DFT results

compound; system; method; remark; result
dissociation of adsorbed NH2 into adsorbed NH and H on Mo(111); -; harmonic transition-state theory on optB88-vdW//rev-vdW-DF2; the same calculation in rev-vdW-DF2 missed its lab check on barriers; "log10 of the rate constant of the forward reaction in s⁻¹ at 200 °C 3.4; log10 of the rate constant of the forward reaction in s⁻¹ at 300 °C 5.1; log10 of the rate constant of the forward reaction in s⁻¹ at 400 °C 6.3; base-10 logarithm of the per-site reverse rate constant in s⁻¹ at 300 °C and unit coverages 2.0"
the reaction Ru(acac)2(CO)2* → Ru(CH3C(O)CC(CH3)O)(acac)(CO)2* + H* on Al-terminated RuAl(100) precovered with 1.9 acac per nm²; 1.61 nm² cell, acac: acetylacetonate; harmonic transition-state theory on optB88-vdW//rev-vdW-DF2; "the same calculation in rev-vdW-DF2 missed its lab check on clean surfaces' barriers; the barrier may be too high, as the path starts above the reactants' lowest state; may be too fast, as any rise to the separated fragments isn't counted"; "log10 of the rate constant of the forward reaction in s⁻¹ at 200 °C 2.5; log10 of the rate constant of the forward reaction in s⁻¹ at 300 °C 4.1; log10 of the rate constant of the forward reaction in s⁻¹ at 400 °C 5.3"
surface reaction cyclo[CCH(O)CHCHCHCH](ads) → cyclo[CCCH(O)CHCHCH](ads) + H(ads) on Ru(10-11); -; harmonic transition-state theory on RPBE//rev-vdW-DF2; -; "log10 of the rate constant of the forward reaction in s⁻¹ at 200 °C 8.6; log10 of the rate constant of the forward reaction in s⁻¹ at 300 °C 9.4; log10 of the rate constant of the forward reaction in s⁻¹ at 400 °C 10.0; base-10 logarithm of the per-site reverse rate constant in s⁻¹ at 300 °C and unit coverages 8.4"
the reaction PH2* → PH* + H* on Ir(111); -; harmonic transition-state theory on rev-vdW-DF2; this method missed its lab check on barriers; "log10 of the rate constant of the forward reaction in s⁻¹ at 200 °C 10.8; log10 of the rate constant of the forward reaction in s⁻¹ at 300 °C 11.2; log10 of the rate constant of the forward reaction in s⁻¹ at 400 °C 11.4; base-10 logarithm of the per-site reverse rate constant in s⁻¹ at 300 °C and unit coverages 5.2"